Calculated properties

r2SCAN+rVV10 predicts that Sc2SnO4 (#71) has an atomic volume of 13.5 A^3/atom.
r²SCAN gives Ba3Sn3N4 (#1) an atomic volume of 25.5 A^3/atom.
GGA-PBEsol predicts that Re3Al (Pm-3n) has an atomic volume of 14.4 A^3/atom.
r²SCAN gives Mg4Ti3VN8 (P63/mmc) an atomic volume of 9.6 A^3/atom.
r²SCAN predicts that NiPd6InTe (C2/m) has an atomic volume of 16.1 A^3/atom.
r2SCAN+rVV10 predicts that YRhOsS5 (#29) has an atomic volume of 17.6 A^3/atom.
r2SCAN+rVV10 predicts that In2Ge2Te5 (#1) has an atomic volume of 31.9 A^3/atom.
r2SCAN+rVV10 gives SbAsTe2Se (#160) an atomic volume of 28.8 A^3/atom.
r²SCAN gives Fe4SiAs3 (#194) an atomic volume of 14.4 A^3/atom.
r²SCAN gives VMoCoAgZnSi (P1) an atomic volume of 13.8 A^3/atom.
r²SCAN gives SrSc2TiS6 (P63/mcm) (no spin) an atomic volume of 24.9 A^3/atom.
r2SCAN+rVV10 predicts that Na2NbSe3 (P63/mcm) has an atomic volume of 22.8 A^3/atom.